DFT results

Formula	Space group	System	Theory	Remark	Result
Sn<sub>5</sub>W<sub>8</sub>O<sub>22</sub>	P6<sub>3</sub>/m	Ru<sub>W</sub>	r2SCAN, against HSE06's band edges	-	donor ionization energy 1.68 eV; acceptor energy level E<sub>A</sub> measured from the top of the valence band 1.63 eV; distance of the deepest charge transition level from the closer band edge 0.73 eV; defect PL peak position 1.22 eV; defect capture barrier E<sub>b</sub> (classical) 0.90 eV
La<sub>4</sub>Ti<sub>3</sub>O<sub>12</sub>	R-3	Se<sub>i</sub>	r2SCAN, against HSE06's band edges	-	donor ionization energy 1.81 eV; acceptor energy level E<sub>A</sub> measured from the top of the valence band 3.49 eV; distance of the deepest charge transition level from the closer band edge 2.16 eV
6H-SiC	-	B<sub>C</sub>	r2SCAN, against HSE06's band edges	-	donor ionization energy 2.55 eV; acceptor energy level E<sub>A</sub> measured from the top of the valence band 1.07 eV
MgBeSe<sub>2</sub>	I-42d	Bi<sub>Se</sub>	r2SCAN, against HSE06's band edges	-	donor ionization energy 2.72 eV; acceptor energy level E<sub>A</sub> measured from the top of the valence band 2.03 eV; distance of the deepest charge transition level from the closer band edge 1.62 eV
SnTa2O6	C2/c	interstitial Na	r2SCAN, against HSE06's band edges	-	donor ionization energy 0.25 eV; distance of the deepest charge transition level from the closer band edge 0.25 eV
GaN	-	vanadium-for-gallium substitution	r2SCAN, against HSE06's band edges	-	donor ionization energy 1.21 eV; depth of the deepest V level 1.37 eV
Ag<sub>2</sub>GeO<sub>3</sub>	P2<sub>1</sub>2<sub>1</sub>2<sub>1</sub>	S<sub>i</sub>	r2SCAN, against HSE06's band edges	-	donor ionization energy 0.65 eV; distance of the deepest charge transition level from the closer band edge 0.65 eV
BaTa<sub>6</sub>O<sub>16</sub>	Amm2	Ru<sub>Ta</sub>	r2SCAN, against HSE06's band edges	-	donor ionization energy 2.93 eV; acceptor energy level E<sub>A</sub> measured from the top of the valence band 1.81 eV; distance of the deepest charge transition level from the closer band edge 1.81 eV
Sr<sub>2</sub>Sc<sub>2</sub>O<sub>5</sub>	C2/m	Sn<sub>Sc</sub>	r2SCAN, against HSE06's band edges	-	donor ionization energy 1.61 eV; acceptor energy level E<sub>A</sub> measured from the top of the valence band 3.65 eV; distance of the deepest charge transition level from the closer band edge 1.61 eV; defect PL peak position 2.18 eV; defect capture barrier E<sub>b</sub> (classical) 0.95 eV
Cu<sub>2</sub>MgSnTe<sub>4</sub>	I-42m	Zn<sub>i</sub>	r2SCAN+rVV10, against HSE06's band edges	-	donor ionization energy 0.11 eV; distance of the deepest charge transition level from the closer band edge 0.35 eV
geikielite (MgTiO3)	R-3	Bi on Ti's site	r2SCAN, against HSE06's band edges	-	donor ionization energy 2.34 eV; acceptor energy level E<sub>A</sub> measured from the top of the valence band 2.97 eV; distance of the deepest charge transition level from the closer band edge 2.34 eV
Cu<sub>2</sub>HgSnSe<sub>3</sub>S	Cm	Br<sub>i</sub>	a hydrogen-like model (on r2SCAN's band mass)	a hydrogen-like estimate	donor ionization energy 0.01 eV; distance of the deepest charge transition level from the closer band edge 0.01 eV
Sb<sub>8</sub>Se<sub>9</sub>S<sub>3</sub>	P-1	Ni<sub>Sb</sub>	r2SCAN+rVV10, against HSE06's band edges	-	donor ionization energy 1.39 eV; acceptor energy level E<sub>A</sub> measured from the top of the valence band 0.39 eV; distance of the deepest charge transition level from the closer band edge 0.39 eV; defect PL peak position 0.67 eV; defect capture barrier E<sub>b</sub> (classical) 0.27 eV
MgIn<sub>2</sub>SnAs<sub>4</sub>	I-42m	vanadium-for-indium substitution	r2SCAN+rVV10, against HSE06's band edges	-	donor ionization energy 0.90 eV; distance of the deepest charge transition level from the closer band edge 0.01 eV
BiCoC<sub>3</sub>O<sub>3</sub>	I4<sub>1</sub>/amd	Pd<sub>Co</sub>	r2SCAN+rVV10, against HSE06's band edges	-	donor ionization energy 0.50 eV; distance of the deepest charge transition level from the closer band edge 0.50 eV; defect PL peak position 1.41 eV; defect capture barrier E<sub>b</sub> (classical) 1.51 eV
Sc<sub>2</sub>O<sub>3</sub>	R-3c	Cu<sub>i</sub>	r2SCAN, against HSE06's band edges	-	donor ionization energy 0.75 eV; distance of the deepest charge transition level from the closer band edge 2.43 eV
BaSn2S3	P21/m	interstitial N	r2SCAN+rVV10, against HSE06's band edges	-	donor ionization energy 1.48 eV; acceptor energy level E<sub>A</sub> measured from the top of the valence band 0.37 eV; distance of the deepest charge transition level from the closer band edge 0.37 eV
MgSiAsP	I212121	interstitial Se	r2SCAN, against HSE06's band edges	-	donor ionization energy 1.15 eV; distance of the deepest charge transition level from the closer band edge 0.73 eV
BiInTe<sub>3</sub>	P2<sub>1</sub>/m	Cu<sub>i</sub>	a hydrogen-like model (on r2SCAN+rVV10's band mass)	a hydrogen-like estimate	donor ionization energy 0.01 eV; distance of the deepest charge transition level from the closer band edge 0.01 eV
Bi3ScO6	R-3	interstitial Mg	r2SCAN, against HSE06's band edges	-	donor ionization energy 1.04 eV; distance of the deepest charge transition level from the closer band edge 1.04 eV
Cd<sub>4</sub>SeS<sub>3</sub>	Pmn2<sub>1</sub>	C<sub>i</sub>	r2SCAN, against HSE06's band edges	-	donor ionization energy 0.40 eV; distance of the deepest charge transition level from the closer band edge 0.63 eV
SrLaAl<sub>3</sub>O<sub>7</sub>	Cmm2	Cl<sub>i</sub>	r2SCAN, against HSE06's band edges	-	donor ionization energy 4.42 eV; distance of the deepest charge transition level from the closer band edge 1.68 eV; acceptor energy level E<sub>A</sub> measured from the top of the valence band 1.68 eV
wurtz-stannite Cu<sub>2</sub>MgSiS<sub>4</sub>	-	Co<sub>i</sub>	r2SCAN, against HSE06's band edges	-	donor ionization energy 1.53 eV; acceptor energy level E<sub>A</sub> measured from the top of the valence band 2.42 eV; distance of the deepest charge transition level from the closer band edge 1.53 eV
MgTa<sub>2</sub>N<sub>4</sub>	Cmcm	C<sub>i</sub>	a hydrogen-like model (on r2SCAN's band mass)	a hydrogen-like estimate	donor ionization energy 0.00 eV; distance of the deepest charge transition level from the closer band edge 0.02 eV